Computed values

We ran r²SCAN with a full core hole on an O atom (neighbours Ga at 1.82 Å (which has 4 O), Ga at 1.85 Å (4 O), Zn at 1.94 Å (4 O)) in low-density non-crystalline InGaZnO4 (mass density 5.24 g/cm³) (defect-free, quenched sample 7, 1 eV broadening, energy scale calibrated to ZnO's measured peak) (remark: such values missed their lab check; a learned potential made the glass) and found that its O K-edge absorption onset at a cross section of 0.25 Mb is 532.79 eV, its intensity-weighted mean energy of the O K-edge absorption (528–548 eV) is 538.64 eV, its E_peak (O K-edge XAS, peak 1 of 2) is 535.2 eV and its O K-edge photoabsorption peak location (no. 2 of 2) is 538.3 eV.
We ran LAK with a full core hole on r²SCAN geometries on an O atom (neighbours Ga at 1.86 Å (which has 4 O), Ga at 1.87 Å (4 O), Ga at 1.88 Å (4 O)) in a-Ga-Zn-O (cation ratio Ga:Zn = 2:1) (defect-free, quenched sample 8, 1 eV broadening, energy scale calibrated to ZnO's measured peak) (remark: such values missed their lab check; a learned potential made the glass) and found that its O K-edge absorption onset at a cross section of 0.25 Mb is 533.36 eV, its intensity-weighted mean energy of the O K-edge absorption (528–548 eV) is 538.82 eV, its E_peak (O K-edge XAS, peak 1 of 2) is 536.6 eV and its O K-edge photoabsorption peak location (no. 2 of 2) is 542.4 eV.
When an O atom (of a hydroxyl; neighbours Ga at 1.95 Å (which has 4 O), Ga at 2.24 Å (5 O), In at 2.24 Å (6 O); H at 0.995 Å; 0.99 Å from the defect) at interstitial H (charge +1; as a hydroxyl; nearest metals Ga at 2.4 Å, Ga at 2.5 Å, Ga at 2.6 Å, In at 2.8 Å and Ga at 2.8 Å) in a-In-Ga-O (cation ratio In:Ga = 1:5) (1 eV broadening, energy scale calibrated to ZnO's measured peak) is calculated with LAK with a full core hole on r²SCAN geometries (remark: such values missed their lab check; a learned potential made the glass), the O K-edge absorption onset at a cross section of 0.25 Mb is 533.80 eV, the intensity-weighted mean energy of the O K-edge absorption (528–548 eV) is 539.89 eV, the E_peak (O K-edge XAS, peak 1 of 2) is 535.1 eV and the O K-edge photoabsorption peak location (no. 2 of 2) is 541.1 eV.
We ran r²SCAN with half a core hole on an O atom (neighbours Ga at 1.86 Å (which has 4 O), In at 2.09 Å (5 O), In at 2.12 Å (6 O)) in a-In-Ga-O (cation ratio In:Ga = 1:1) (defect-free, quenched sample 8, 1 eV broadening, energy scale calibrated to ZnO's measured peak) (remark: such values missed their lab check; a learned potential made the glass) and found that its O K-edge absorption onset at a cross section of 0.25 Mb is 531.98 eV, its intensity-weighted mean energy of the O K-edge absorption (528–548 eV) is 538.89 eV, its E_peak (O K-edge XAS, peak 1 of 4) is 534.0 eV, its O K-edge photoabsorption peak location (no. 2 of 4) is 538.1 eV, its position of the 3rd of 4 oxygen K-edge X-ray absorption peaks is 543.0 eV and its oxygen K-edge absorption peak energy (4th of 4 peaks) is 546.9 eV.
When the O atom (of those within 4 Å) whose 1s level changes most at an O vacancy (charge 0) in amorphous form of Ga2O3 is calculated with LAK with a full core hole on r²SCAN geometries (remark: such values missed their lab check; a learned potential made the glass; some sites include a lasting rearrangement of the glass), the 33-site average of the O K-shell photoabsorption threshold Eth (0.25 Mb crossing, 1 eV smearing, calibrated to the experimental ZnO peak position) is 532.48 eV, the onset energy E_onset of the O K absorption edge at 0.25 Mb (smallest of 33 site values, 1 eV broadening, calibrated against the measured ZnO peak) is 531.53 eV, the highest O K-edge XAS onset energy among 33 sites (at a cross section of 0.25 Mb, broadened by 1 eV, aligned to the experimental ZnO peak) is 533.27 eV, the SD (1σ) of the O K-edge XANES onset energy over 33 sites is 0.45 eV and the onset energy E_onset of the O K absorption edge at 0.25 Mb (average of the 28 sites with a first coordination shell of 3 Ga, 1 eV broadening, calibrated against the measured ZnO peak) is 532.55 eV.
We ran r²SCAN with half a core hole on an O atom (neighbours Zn at 2.01 Å (which has 4 O), Zn at 2.04 Å (5 O), Zn at 2.09 Å (4 O), In at 2.21 Å (5 O)) in a-In-Zn-O (cation ratio In:Zn = 1:2) (defect-free, quenched sample 4, 1 eV broadening, energy scale calibrated to ZnO's measured peak) (remark: such values missed their lab check; a learned potential made the glass) and found that its O K-edge absorption onset at a cross section of 0.25 Mb is 531.45 eV, its intensity-weighted mean energy of the O K-edge absorption (528–548 eV) is 538.32 eV, its E_peak (O K-edge XAS, peak 1 of 2) is 534.1 eV and its O K-edge photoabsorption peak location (no. 2 of 2) is 537.7 eV.
When an O atom (neighbours Ga at 1.82 Å (which has 4 O), In at 2.15 Å (6 O), In at 2.16 Å (6 O), In at 2.56 Å (6 O)) in a-In-Ga-O (cation ratio In:Ga = 2:1) (defect-free, quenched sample 5, 1 eV broadening, energy scale calibrated to ZnO's measured peak) is calculated with LAK with a full core hole on r²SCAN geometries (remark: such values missed their lab check; a learned potential made the glass), the O K-edge absorption onset at a cross section of 0.25 Mb is 532.01 eV, the intensity-weighted mean energy of the O K-edge absorption (528–548 eV) is 538.81 eV, the E_peak (O K-edge XAS, peak 1 of 3) is 533.6 eV, the O K-edge photoabsorption peak location (no. 2 of 3) is 536.1 eV and the position of the 3rd of 3 oxygen K-edge X-ray absorption peaks is 539.6 eV.
We ran r²SCAN with a full core hole on an O atom (neighbours Zn at 1.96 Å (which has 4 O), Zn at 1.98 Å (4 O), In at 2.09 Å (5 O), In at 2.28 Å (6 O)) in a-In-Zn-O (cation ratio In:Zn = 1:1) (defect-free, quenched sample 7, 1 eV broadening, energy scale calibrated to ZnO's measured peak) (remark: such values missed their lab check; a learned potential made the glass) and found that its O K-edge absorption onset at a cross section of 0.25 Mb is 531.90 eV, its intensity-weighted mean energy of the O K-edge absorption (528–548 eV) is 538.44 eV, its E_peak (O K-edge XAS, peak 1 of 2) is 533.7 eV and its O K-edge photoabsorption peak location (no. 2 of 2) is 537.2 eV.
When an O atom (neighbours Ga at 1.81 Å (which has 4 O), Ga at 1.88 Å (5 O), Zn at 2.07 Å (5 O)) in amorphous In-Ga-Zn oxide (In:Ga:Zn = 1:4:1) (defect-free, quenched sample 5, 1 eV broadening, energy scale calibrated to ZnO's measured peak) is calculated with r²SCAN with a full core hole (remark: such values missed their lab check; a learned potential made the glass), the O K-edge absorption onset at a cross section of 0.25 Mb is 532.30 eV, the intensity-weighted mean energy of the O K-edge absorption (528–548 eV) is 538.92 eV, the E_peak (O K-edge XAS, peak 1 of 4) is 534.0 eV, the O K-edge photoabsorption peak location (no. 2 of 4) is 537.7 eV, the position of the 3rd of 4 oxygen K-edge X-ray absorption peaks is 541.2 eV and the oxygen K-edge absorption peak energy (4th of 4 peaks) is 545.6 eV.
We ran LAK with a full core hole on r²SCAN geometries on the O atom (of those within 4 Å) whose 1s level changes most at an O vacancy (charge 0) in amorphous Ga-Zn oxide (Ga:Zn = 1:2) (remark: such values missed their lab check; a learned potential made the glass; some sites include a lasting rearrangement of the glass) and found that its 28-site average of the O K-shell photoabsorption threshold Eth (0.25 Mb crossing, 1 eV smearing, calibrated to the experimental ZnO peak position) is 532.00 eV, its onset energy E_onset of the O K absorption edge at 0.25 Mb (smallest of 28 site values, 1 eV broadening, calibrated against the measured ZnO peak) is 531.07 eV, its highest O K-edge XAS onset energy among 28 sites (at a cross section of 0.25 Mb, broadened by 1 eV, aligned to the experimental ZnO peak) is 533.29 eV, its SD (1σ) of the O K-edge XANES onset energy over 28 sites is 0.50 eV, its average O K-edge NEXAFS onset energy (6 sites each bonded to 2 Ga and 1 Zn, 0.25 Mb cross-section criterion, 1 eV broadening, aligned using the experimental ZnO peak) is 532.38 eV and its average O K-edge NEXAFS onset energy (5 sites each bonded to 1 Ga and 2 Zn, 0.25 Mb cross-section criterion, 1 eV broadening, aligned using the experimental ZnO peak) is 532.00 eV.
When an O atom (neighbours Ga at 1.83 Å (which has 4 O), Zn at 1.94 Å (4 O), Zn at 1.99 Å (4 O)) in a-Ga-Zn-O (cation ratio Ga:Zn = 1:1) (defect-free, quenched sample 7, 1 eV broadening, energy scale calibrated to ZnO's measured peak) is calculated with r²SCAN with half a core hole (remark: such values missed their lab check; a learned potential made the glass), the O K-edge absorption onset at a cross section of 0.25 Mb is 532.19 eV, the intensity-weighted mean energy of the O K-edge absorption (528–548 eV) is 538.83 eV, the E_peak (O K-edge XAS, peak 1 of 3) is 534.8 eV, the O K-edge photoabsorption peak location (no. 2 of 3) is 537.0 eV and the position of the 3rd of 3 oxygen K-edge X-ray absorption peaks is 540.8 eV.
When the O atom (of those within 4 Å) whose 1s level changes most at an O vacancy (charge 0) in amorphous In-Ga-Zn oxide (In:Ga:Zn = 1:3:2) is calculated with LAK with a full core hole on r²SCAN geometries (remark: such values missed their lab check; a learned potential made the glass; some sites include a lasting rearrangement of the glass), the 32-site average of the O K-shell photoabsorption threshold Eth (0.25 Mb crossing, 1 eV smearing, calibrated to the experimental ZnO peak position) is 532.18 eV, the onset energy E_onset of the O K absorption edge at 0.25 Mb (smallest of 32 site values, 1 eV broadening, calibrated against the measured ZnO peak) is 531.41 eV, the highest O K-edge XAS onset energy among 32 sites (at a cross section of 0.25 Mb, broadened by 1 eV, aligned to the experimental ZnO peak) is 532.90 eV, the SD (1σ) of the O K-edge XANES onset energy over 32 sites is 0.38 eV, the average O K-edge NEXAFS onset energy (10 sites each bonded to 2 Ga and 1 Zn, 0.25 Mb cross-section criterion, 1 eV broadening, aligned using the experimental ZnO peak) is 532.27 eV and the average O K-edge NEXAFS onset energy (5 sites each bonded to 1 Ga and 3 Zn, 0.25 Mb cross-section criterion, 1 eV broadening, aligned using the experimental ZnO peak) is 532.02 eV.
We ran r²SCAN with a full core hole on an O atom (neighbours In at 2.12 Å (which has 5 O), In at 2.18 Å (5 O), In at 2.18 Å (6 O), In at 2.24 Å (6 O)) in a-In-Zn-O (cation ratio In:Zn = 5:1) (defect-free, quenched sample 5, 1 eV broadening, energy scale calibrated to ZnO's measured peak) (remark: such values missed their lab check; a learned potential made the glass) and found that its O K-edge absorption onset at a cross section of 0.25 Mb is 531.52 eV, its intensity-weighted mean energy of the O K-edge absorption (528–548 eV) is 538.46 eV, its E_peak (O K-edge XAS, peak 1 of 2) is 533.3 eV and its O K-edge photoabsorption peak location (no. 2 of 2) is 540.4 eV.
We ran LAK with a full core hole on r²SCAN geometries on an O atom (neighbours Ga at 1.82 Å (which has 5 O), Zn at 1.94 Å (4 O), In at 2.10 Å (6 O)) in amorphous 5:1:6 indium-gallium-zinc oxide (defect-free, quenched sample 6, 1 eV broadening, energy scale calibrated to ZnO's measured peak) (remark: such values missed their lab check; a learned potential made the glass) and found that its O K-edge absorption onset at a cross section of 0.25 Mb is 532.20 eV, its intensity-weighted mean energy of the O K-edge absorption (528–548 eV) is 538.45 eV, its E_peak (O K-edge XAS, peak 1 of 2) is 534.2 eV and its O K-edge photoabsorption peak location (no. 2 of 2) is 539.1 eV.
When an O atom (neighbours Ga at 1.95 Å (which has 6 O), In at 2.00 Å (4 O), In at 2.08 Å (5 O)) in a-In-Ga-O (cation ratio In:Ga = 3:1) (defect-free, quenched sample 5, 1 eV broadening, energy scale calibrated to ZnO's measured peak) is calculated with r²SCAN with a full core hole (remark: such values missed their lab check; a learned potential made the glass), the O K-edge absorption onset at a cross section of 0.25 Mb is 531.22 eV, the intensity-weighted mean energy of the O K-edge absorption (528–548 eV) is 538.61 eV, the E_peak (O K-edge XAS, peak 1 of 5) is 532.4 eV, the O K-edge photoabsorption peak location (no. 2 of 5) is 535.2 eV, the position of the 3rd of 5 oxygen K-edge X-ray absorption peaks is 538.5 eV and the oxygen K-edge absorption peak energy (4th of 5 peaks) is 540.4 eV.
We ran r²SCAN with a full core hole on an O atom (neighbours Ga at 1.83 Å (which has 4 O), Zn at 2.00 Å (4 O), Zn at 2.01 Å (4 O), Zn at 2.30 Å (5 O)) in a-Ga-Zn-O (cation ratio Ga:Zn = 1:5) (defect-free, quenched sample 1, 1 eV broadening, energy scale calibrated to ZnO's measured peak) (remark: such values missed their lab check; a learned potential made the glass) and found that its O K-edge absorption onset at a cross section of 0.25 Mb is 532.20 eV, its intensity-weighted mean energy of the O K-edge absorption (528–548 eV) is 538.37 eV, its E_peak (O K-edge XAS, peak 1 of 2) is 535.1 eV and its O K-edge photoabsorption peak location (no. 2 of 2) is 539.5 eV.
When an O atom (neighbours In at 2.06 Å (which has 5 O), In at 2.09 Å (6 O), In at 2.15 Å (6 O)) in a-In-Zn-O (cation ratio In:Zn = 2:1) (defect-free, quenched sample 7, 1 eV broadening, energy scale calibrated to ZnO's measured peak) is calculated with r²SCAN with a full core hole (remark: such values missed their lab check; a learned potential made the glass), the O K-edge absorption onset at a cross section of 0.25 Mb is 531.36 eV, the intensity-weighted mean energy of the O K-edge absorption (528–548 eV) is 538.30 eV, the E_peak (O K-edge XAS, peak 1 of 4) is 533.6 eV, the O K-edge photoabsorption peak location (no. 2 of 4) is 535.7 eV, the position of the 3rd of 4 oxygen K-edge X-ray absorption peaks is 541.4 eV and the oxygen K-edge absorption peak energy (4th of 4 peaks) is 544.7 eV.
When an O atom (neighbours Ga at 1.97 Å (which has 5 O), Ga at 2.02 Å (5 O), In at 2.29 Å (6 O), In at 2.31 Å (6 O)) in amorphous 2:3:1 indium-gallium-zinc oxide (defect-free, quenched sample 2, rearranged to a lower form, 1 eV broadening, energy scale calibrated to ZnO's measured peak) is calculated with r²SCAN with half a core hole (remark: such values missed their lab check; a learned potential made the glass), the O K-edge absorption onset at a cross section of 0.25 Mb is 532.34 eV, the intensity-weighted mean energy of the O K-edge absorption (528–548 eV) is 538.61 eV, the E_peak (O K-edge XAS, peak 1 of 3) is 534.4 eV, the O K-edge photoabsorption peak location (no. 2 of 3) is 538.6 eV and the position of the 3rd of 3 oxygen K-edge X-ray absorption peaks is 542.4 eV.
When an O atom (neighbours Zn at 1.94 Å (which has 4 O), Zn at 1.96 Å (4 O), Zn at 1.97 Å (4 O), In at 2.36 Å (6 O)) in amorphous 1:3:6 indium-gallium-zinc oxide (defect-free, quenched sample 8, 1 eV broadening, energy scale calibrated to ZnO's measured peak) is calculated with LAK with a full core hole on r²SCAN geometries (remark: such values missed their lab check; a learned potential made the glass), the O K-edge absorption onset at a cross section of 0.25 Mb is 531.77 eV, the intensity-weighted mean energy of the O K-edge absorption (528–548 eV) is 538.44 eV, the E_peak (O K-edge XAS, peak 1 of 4) is 533.8 eV, the O K-edge photoabsorption peak location (no. 2 of 4) is 535.0 eV, the position of the 3rd of 4 oxygen K-edge X-ray absorption peaks is 538.4 eV and the oxygen K-edge absorption peak energy (4th of 4 peaks) is 544.4 eV.
We ran r²SCAN with a full core hole on an O atom (neighbours Zn at 1.95 Å (which has 4 O), In at 2.16 Å (6 O), In at 2.18 Å (6 O), In at 2.24 Å (5 O)) in amorphous 2:1:1 indium-gallium-zinc oxide (defect-free, quenched sample 6, 1 eV broadening, energy scale calibrated to ZnO's measured peak) (remark: such values missed their lab check; a learned potential made the glass) and found that its O K-edge absorption onset at a cross section of 0.25 Mb is 531.86 eV, its intensity-weighted mean energy of the O K-edge absorption (528–548 eV) is 538.41 eV, its E_peak (O K-edge XAS, peak 1 of 4) is 533.3 eV, its O K-edge photoabsorption peak location (no. 2 of 4) is 536.7 eV, its position of the 3rd of 4 oxygen K-edge X-ray absorption peaks is 540.4 eV and its oxygen K-edge absorption peak energy (4th of 4 peaks) is 546.7 eV.
We ran r²SCAN with a full core hole on the mean spectrum of 8 random O atoms in amorphous In-Zn oxide (In:Zn = 1:5) (defect-free, quenched sample 1, 1 eV broadening, energy scale calibrated to ZnO's measured peak) (remark: such values missed their lab check; a learned potential made the glass) and found that its O K-edge absorption onset at a cross section of 0.25 Mb is 531.91 eV, its intensity-weighted mean energy of the O K-edge absorption (528–548 eV) is 538.53 eV and its O K-edge XAS peak position (only peak) is 534.8 eV.
We ran r²SCAN with a full core hole on an O atom (of a hydroxyl; neighbours In at 2.12 Å (which has 5 O), In at 2.19 Å (6 O); H at 0.988 Å; 0.99 Å from the defect) at interstitial H (charge +1; as a hydroxyl; nearest metals In at 2.5 Å, In at 2.6 Å, In at 2.7 Å, In at 2.8 Å and In at 3.0 Å) in amorphous In2O3 (1 eV broadening, energy scale calibrated to ZnO's measured peak) (remark: such values missed their lab check; a learned potential made the glass) and found that its O K-edge absorption onset at a cross section of 0.25 Mb is 533.02 eV, its intensity-weighted mean energy of the O K-edge absorption (528–548 eV) is 539.40 eV, its E_peak (O K-edge XAS, peak 1 of 3) is 534.5 eV, its O K-edge photoabsorption peak location (no. 2 of 3) is 537.0 eV and its position of the 3rd of 3 oxygen K-edge X-ray absorption peaks is 540.6 eV.
We ran LAK with a full core hole on r²SCAN geometries on an O atom (neighbours Ga at 1.88 Å (which has 4 O), Ga at 1.98 Å (4 O), Zn at 2.00 Å (4 O)) in amorphous Ga-Zn oxide (Ga:Zn = 5:1) (defect-free, quenched sample 8, 1 eV broadening, energy scale calibrated to ZnO's measured peak) (remark: such values missed their lab check; a learned potential made the glass) and found that its O K-edge absorption onset at a cross section of 0.25 Mb is 532.31 eV, its intensity-weighted mean energy of the O K-edge absorption (528–548 eV) is 538.45 eV, its E_peak (O K-edge XAS, peak 1 of 3) is 534.0 eV, its O K-edge photoabsorption peak location (no. 2 of 3) is 538.5 eV and its position of the 3rd of 3 oxygen K-edge X-ray absorption peaks is 543.6 eV.
We ran r²SCAN with half a core hole on the mean spectrum of 48 random O atoms in amorphous 1:1:4 indium-gallium-zinc oxide (defect-free, 1 eV broadening, energy scale calibrated to ZnO's measured peak) (remark: such values missed their lab check; a learned potential made the glass) and found that its O K-edge absorption onset at a cross section of 0.25 Mb is 531.92 eV, its intensity-weighted mean energy of the O K-edge absorption (528–548 eV) is 538.84 eV and its O K-edge XAS peak position (only peak) is 536.9 eV.